B2 C3 Tb2 (Cmmm) by DFT (r2SCAN) => interband ε2 (0.5 eV) 27, interband ε2 (0.75 eV) 21, interband ε2 (1 eV) 19, interband ε2 (1.25 eV) 19, interband ε2 (1.5 eV) 18, interband ε2 (2 eV) 19
Cl1 Cs1 F1 I1 (R3m) by r2SCAN+rVV10 => quadrupole coupling size (I) 3151 MHz, highest NQR line (I) 945 MHz, field gradient Vzz (Cl) 20.8 ×10²¹ V/m², field gradient's asymmetry (Cl) 0.00, quadrupole coupling size (Cl) 41.1 MHz, highest NQR line (Cl) 20.6 MHz
Rb2Ge4O7 (P-3m1) by DFT (r2SCAN) => elastic constant (C11) 151 GPa, elastic constant (C12) 54.8 GPa, elastic constant (C13) 22.2 GPa, elastic constant (C33) 61.1 GPa, elastic constant (C44) 17.6 GPa, elastic constant (C14) -1.8 GPa
C11H7Co2N3O7 (P-1) by r2SCAN+rVV10 => distance to the next valence band of its spin 0.06 eV, distance to the valence top of the other spin 0.16 eV